Simulation summary

crystal; space group; system; method; result
PtPdNi4; Amm2, #38; double counting: fixed, kelvin: 600; r2SCAN+DMFT at 600 K with a fixed double counting, paramagnetic; theoretical paramagnetic-phase band gap from dynamical mean-field theory 0.0 eV
AlFeTi; Pnma, #62; double counting: fixed, bands: pbesol, kelvin: 600; PBEsol+DMFT at 600 K with a fixed double counting, paramagnetic; "theoretical paramagnetic-phase band gap from dynamical mean-field theory 0.0 eV; m*/m_band (DMFT) 2.60; linear specific-heat coefficient γ (DMFT, per f.u.) 37.9 mJ/(mol K²); maximum single-axis long-lived local moment of the paramagnetic phase from DMFT 1.30 μ_B; largest DMFT instantaneous on-site magnetic moment (z component) 2.09 μ_B"
Co3Mn2CrB3; Pmma, #51; double counting: fixed, bands: r2scan, kelvin: 600; r2SCAN+DMFT at 600 K with a fixed double counting, paramagnetic; "theoretical paramagnetic-phase band gap from dynamical mean-field theory 0.0 eV; instantaneous local moment (DFT+DMFT) 2.51 μ_B"
Co7Pt; Fm-3m; double counting: fixed, bands: pbesol, kelvin: 600; PBEsol+DMFT at 600 K with a fixed double counting, paramagnetic; "theoretical paramagnetic-phase band gap from dynamical mean-field theory 0.0 eV; m*/m_band (DMFT) 2.38; linear specific-heat coefficient γ (DMFT, per f.u.) 123.0 mJ/(mol K²); maximum single-axis long-lived local moment of the paramagnetic phase from DMFT 0.97 μ_B; largest DMFT instantaneous on-site magnetic moment (z component) 1.70 μ_B"
Co8NiGe; Cmmm; double counting: fixed, bands: r2scan, kelvin: 600; r2SCAN+DMFT at 600 K with a fixed double counting, paramagnetic; "theoretical paramagnetic-phase band gap from dynamical mean-field theory 0.0 eV; maximum single-axis long-lived local moment of the paramagnetic phase from DMFT 0.54 μ_B; largest DMFT instantaneous on-site magnetic moment (z component) 1.54 μ_B"
AlNb4C2; Cmcm, #63; -; r2SCAN+DMFT at 600 K with a fixed double counting, paramagnetic; "theoretical paramagnetic-phase band gap from dynamical mean-field theory 0.0 eV; m*/m_band (DMFT) 1.08; largest DMFT instantaneous on-site magnetic moment (z component) 1.68 μ_B; maximum single-axis long-lived local moment of the paramagnetic phase from DMFT 0.10 μ_B"
CoNi2Cu2; R-3m; -; PBEsol+DMFT at 600 K with a fixed double counting, paramagnetic; "theoretical paramagnetic-phase band gap from dynamical mean-field theory 0.0 eV; m*/m_band (DMFT) 2.17; linear specific-heat coefficient γ (DMFT, per f.u.) 48.3 mJ/(mol K²); largest DMFT instantaneous on-site magnetic moment (z component) 1.67 μ_B; maximum single-axis long-lived local moment of the paramagnetic phase from DMFT 0.99 μ_B"
Ni4Li5N4; P-6m2, #187; j: 0.2, double counting: fixed, bands: pbesol, kelvin: 600; PBEsol+DMFT at 600 K with J = 0.2 eV and a fixed double counting, paramagnetic; "theoretical paramagnetic-phase band gap from dynamical mean-field theory 0.0 eV; m*/m_band (DMFT) 1.38; linear specific-heat coefficient γ (DMFT, per f.u.) 13.7 mJ/(mol K²); maximum single-axis long-lived local moment of the paramagnetic phase from DMFT 0.12 μ_B; largest DMFT instantaneous on-site magnetic moment (z component) 1.10 μ_B"
Mn4YLu; F-43m, #216; double counting: fixed, bands: pbesol, kelvin: 600; PBEsol+DMFT at 600 K with a fixed double counting, paramagnetic; "theoretical paramagnetic-phase band gap from dynamical mean-field theory 0.0 eV; maximum single-axis long-lived local moment of the paramagnetic phase from DMFT 3.28 μ_B; largest DMFT instantaneous on-site magnetic moment (z component) 3.51 μ_B"
FeMn3Si4; R3, #146; double counting: fixed, bands: r2scan, kelvin: 600; r2SCAN+DMFT at 600 K with a fixed double counting, paramagnetic; "theoretical paramagnetic-phase band gap from dynamical mean-field theory 0.0 eV; maximum single-axis long-lived local moment of the paramagnetic phase from DMFT 0.53 μ_B; largest DMFT instantaneous on-site magnetic moment (z component) 1.89 μ_B"
Nb8Ru2Ba4K5O30; P4/m, #83; double counting: following, bands: r2scan, kelvin: 600; r2SCAN+DMFT at 600 K, paramagnetic; "theoretical paramagnetic-phase band gap from dynamical mean-field theory 0.0 eV; maximum single-axis long-lived local moment of the paramagnetic phase from DMFT 0.55 μ_B; largest DMFT instantaneous on-site magnetic moment (z component) 1.52 μ_B"
Cu8Ni2Co3; R-3m, #166; double counting: fixed, bands: pbesol, kelvin: 600; PBEsol+DMFT at 600 K with a fixed double counting, paramagnetic; "theoretical paramagnetic-phase band gap from dynamical mean-field theory 0.0 eV; m*/m_band (DMFT) 2.40; linear specific-heat coefficient γ (DMFT, per f.u.) 127.5 mJ/(mol K²); maximum single-axis long-lived local moment of the paramagnetic phase from DMFT 1.06 μ_B; largest DMFT instantaneous on-site magnetic moment (z component) 1.71 μ_B"